Computed values

rev-vdW-DF2//r²SCAN+rVV10 run on clean ruthenium (0001) surface, bis(cyclopentadienyl)ruthenium adsorbed on a full inhibitor layer of ethanol (bound by EtOH → C2H5O* + ½ H2; 5.7 per nm²), less one molecule per cell,, 1.57 nm² supercell (remark: not checked against measurements) finished: ΔE_ads for the molecularly adsorbed state (negative = stable) = -0.54 eV
PBE0-D3(BJ)//ωB97M-V run on the gas-phase reaction TiEt4 + HF → TiEt3F + C2H6 (remark: not checked against measurements; the reactants first form a complex; the barrier from the reactants' complex may be much higher) finished: Δ‡H (one step, 298 K, from separated reactants) = -14.4 kJ mol⁻¹
LAK on r²SCAN geometries run on low-density a-InGaZnO₄ (ρ = 4.75 g/cm³), In atom (bonded to 5 O; 3.54 Å from the defect) at interstitial H (charge +1; as a hydroxyl; nearest metals Zn at 2.4 Å, In at 2.5 Å, Zn at 2.8 Å, Zn at 2.9 Å and Ga at 3.2 Å) (remark: such values missed their lab check, which had only other elements; a learned potential made the glass; includes a lasting rearrangement of the glass) finished: ¹¹⁵In NMR quadrupolar coupling parameter C_Q = -84 MHz
RPBE//rev-vdW-DF2 run on the reaction TiF4* + H* → TiF3* + HF* on Si-terminated C54-TiSi2(111) (remark: this method puts whole depositions too far uphill) finished: ΔE_rxn (species adsorbed separately) = 1.16 eV
r²SCAN+rVV10 on rescaled r²SCAN geometries run on ruthenium aluminide [Pm-3m, No. 221], one O atom captured by the Al monovacancy, O coordination: 2 Al + 2 Ru, one Ru atom shifted from Ru site to Al site (remark: not checked against measurements; the lone vacancy reconstructs, with one Ru atom moved from its own site to a site of Al) finished: binding energy of interstitial oxygen to the vacancy excluding ZPE (positive for attraction) = 0.85 eV, energy released when the vacancy captures an interstitial O atom (positive if exothermic, with r²SCAN zero-point correction) = 0.87 eV
r²SCAN+rVV10 run on parallel bilayer of BN with its upper layer shifted 5/12 of the cell's long diagonal from Ab Ab stacking, at -1% biaxial strain, sites lettered from the bottom, anions in capitals, Ab Bc is at 1/3 (remark: not checked against measurements) finished: energy relative to Ab Bc stacking = 2.38 meV per unit cell, van der Waals gap (distance between facing atomic planes) = 3.311 Å, potential step ΔV (upper minus lower vacuum) = 75.1 mV
rev-vdW-DF2 run on Mo(OH)* dissociation to Mo* + OH* over Si-terminated Mo₃Si(110) (remark: this method missed its lab check) finished: Ea from the adsorbed reactant = 0.70 eV
DD-r²SCAN run on silicon, germanium–vacancy pair moving on the silicon sublattice, path: the lowest for long-range travel, charge 0 (remark: a rival form or path lies close; the same calculation in r2SCAN missed its lab check) finished: ΔVm (> 0 if the migration barrier rises under compression) = -4.2 Å3, strain derivative of the migration barrier for biaxial strain in the (001) plane (tensile positive) = 33 meV/%, lower limit over orientations of the slope of hopping barrier versus tensile strain, uniaxial loading along [110] = -50 meV/%, largest (most positive) strain coefficient of the migration energy among orientations, under uniaxial tension along [110] = 81 meV/%
ωB97M-V//ωB97X-D3(BJ) run on gaseous Se(NH2)(OiPr), name: amido(isopropoxo)selenium (remark: not checked against measurements) finished: ionization energy without geometry relaxation = 8.60 eV, adiabatic electron affinity Eea = 0.29 eV, VDE of the anion = 2.27 eV
r²SCAN+rVV10 run on low-cristobalite SiO₂(101) carrying 4.9 surface-bound OCH₃ species per nm², reaction OMe* + BuSH → SBu* + MeOH (BuSH = butanethiol), 1.63 nm² supercell finished: net Bader charge of the reacting Si atom at the TS = 3.23 e, net Bader charge of the reacting O atom at the TS = -1.21 e, net Bader charge of the reacting S atom at the TS = -0.70 e, net Bader charge of the reacting H atom at the TS = 0.60 e
rev-vdW-DF2//r²SCAN+rVV10 run on non-crystalline Al₂O₃ with 7.2 surface OH groups per square nanometer, reaction MoF6 → MoF5* + F* at a full inhibitor layer of bis(dimethylamino)dimethylsilane (bound by SiMe2(NMe2)2 + H* → SiC4H12N* + C2H7N; 1.8 per nm²), 1.11 nm² supercell (remark: not checked against measurements; from a constrained structure, not a true saddle; one patch of a glass that a learned potential made; other bonds change too; the slab has a lower form; the top may be a constrained point on the way into the layer) finished: ETS relative to the separated reactants = -0.20 eV, ΔE‡ shift of the TS level by the inhibitor (inhibited − uninhibited, best site on each) = 1.24 eV
GGA-PBEsol run on IrAl [Pm-3m], jump of one host Ir atom into a neighboring Ir vacancy, 2.99 Å jump with fractional vector 1, 0, 0 (remark: not checked against measurements) finished: forward hop barrier = 4.89 eV
LAK with a full core hole on r²SCAN geometries run on amorphous In-Ga-Zn-O (In:Ga:Zn = 1:3:2), O atom (neighbours Ga at 1.84 Å (which has 4 O), In at 2.09 Å (5 O), In at 2.16 Å (6 O)), quenched, defect-free, sample ID 3, 1 eV broadening applied, energy calibrant: measured ZnO peak (remark: such values missed their lab check; a learned potential made the glass) finished: O K-edge NEXAFS peak position (5th of 6) = 541.9 eV, O K-edge NEXAFS peak position (6th of 6) = 544.4 eV
a collision-limit estimate on PBE0-D3(BJ) with Lindemann falloff run on gas-phase reaction (CH3)3CNH2 → CH3C(CH3)CH3 + NH2 (remark: not checked against measurements) finished: lg(k_upper / s⁻¹) at 300 °C, 100 Pa of N₂ = -11.2
r²SCAN+rVV10 run on free-standing (-101) slab of monoclinic (P21/c) ZrO₂ with 8 cation layers, under +3% biaxial strain, clean surfaces (remark: not checked against measurements; the k-mesh can miss a band edge) finished: ionisation potential averaged over the two faces = 6.54 eV, E_vac − E_CBM averaged over both faces = 2.13 eV, calculated E_gap (counting any surface states) = 4.4 eV
r²SCAN run on wurtzite BeO [P63mc], B on Be's site, in its lowest form at each charge (remark: not checked against measurements) finished: P_min (q = -1, EF at VBM), lowest principal value of the elastic dipole tensor Pij (P > 0 for expansion) = 1.1 eV, second-largest principal value of the elastic dipole tensor Pij at q = -1 with the Fermi level at the valence band edge (positive sign for expansion) = 4.6 eV, largest principal value of the elastic dipole tensor in charge state -1 with the Fermi level at the VBM (positive for lattice expansion) = 17.2 eV
scalar-relativistic r²SCAN run on Co–Ir pair (neutral atoms, isolated), lowest-energy electronic solution found, vs. two non-interacting atoms (remark: not checked against measurements) finished: interatomic potential at 0.8 Å = 408.1 eV, interatomic potential at 0.9 Å = 236.3 eV
RPBE run on molybdenum disilicide [I4/mmm, No. 139], C11b structure, uniaxial tension along [110], all other stress components relaxed (remark: past the first instability in r2SCAN) finished: true tensile stress at 12.5% strain = 31.6 GPa, true tensile stress at 15% strain = 34.2 GPa, true tensile stress at 17.5% strain = 35.8 GPa, true tensile stress at 20% strain = 36.7 GPa, true tensile stress at 22.5% strain = 36.8 GPa, true tensile stress at 25% strain = 36.4 GPa
r²SCAN+rVV10//rev-vdW-DF2 run on dissociation step *HCOOH → *HCO + *OH on O/Mo(110) with 10.7 O atoms per nm² already on the surface, surface cell area 1.12 nm² (remark: the same calculation in rev-vdW-DF2 missed its lab check on clean surfaces' barriers; the layer has a lower arrangement that the search missed; the barrier may be far too high, as the path may not begin at the reactant's lowest pose; counts from the reactant's rearranged layer; the top may be too high, as its layer is in a higher form than the reactant's) finished: reverse activation energy relative to the separately adsorbed products = 2.53 eV, change in apparent activation energy relative to the clean surface, both measured from the gas phase = 1.14 eV
r²SCAN run on V_O with 2 added H near the a-Al₂O₃/a-InGaZnO₄ interface, 1.2 Å from interface 1 on the amorphous Al₂O₃ side (remark: one site in one model; includes a wider rearrangement of the stack; a lower structure may be missing; the passivant doesn't stay bonded at the defect; an unsure charge correction; not checked against measurements) finished: ΔE of the passivation reaction with H₂ molecules as reference, EF = midgap of a-InGaZnO₄ (ΔE < 0 exothermic) = -1.87 eV
rev-vdW-DF2 run on cyclo-[CH(SiCl₂)CHCHCHCH] on Si-terminated NbSi₂(10-12) finished: Bader charge on the adsorbate (net) = -1.70 e, work function change upon adsorption at one adsorbate per 1.53 nm² = -0.20 eV, largest harmonic frequency of the adsorbed species = 3114 cm⁻¹
LAK on r²SCAN geometries run on amorphous In-Ga-Zn-O (In:Ga:Zn = 2:1:2), O atom (neighbours In at 2.07 Å (which has 5 O), In at 2.07 Å (4 O), In at 2.09 Å (6 O); 3.92 Å from the defect) at an O vacancy holding one H (charge 0; as H on metal; the missing O was bonded to 1 In, 1 Ga and 1 Zn; nearest metals Ga at 1.8 Å, Zn at 1.9 Å, In at 2.7 Å, Zn at 3.0 Å and Zn at 3.3 Å) (remark: not checked against measurements; a learned potential made the glass; it may ionize in a larger cell; this form is never the stable one in HSE06) finished: ¹⁷O a_iso = -56.8 MHz, ¹⁷O hyperfine principal value (smallest in magnitude) = -47.4 MHz, intermediate-magnitude principal value of the ¹⁷O hyperfine tensor = -47.6 MHz, ¹⁷O hyperfine principal value (largest in magnitude) = -75.3 MHz
r²SCAN run on germanium, substitutional mercury (HgGe), spin state with total moment 1 μB for defect charge -1 and 0 μB for defect charge -2 (remark: depends on the cell's size; such values missed their lab check) finished: structural relaxation energy of the q = -1 state from the atomic positions of the q = -2 state = 0.02 eV, Huang-Rhys parameter for charge state -1, from the relaxed geometry of charge state -2 = 1.7, accepting-mode phonon energy ħΩ for charge state -1, along the -1/-2 configuration coordinate = 14 meV, structural relaxation energy of the q = -2 state from the atomic positions of the q = -1 state = 0.03 eV, Huang-Rhys parameter for charge state -2, from the relaxed geometry of charge state -1 = 2.1, accepting-mode phonon energy ħΩ for charge state -2, along the -1/-2 configuration coordinate = 15 meV
PBE0-D3(BJ)//ωB97X-D3(BJ) run on gas-phase dissociative ionization e⁻ + SnMe3I → SnMe2I + CH3⁺ + 2 e⁻ (remark: not checked against measurements) finished: 0 K thermochemical limit for the reaction = 12.79 eV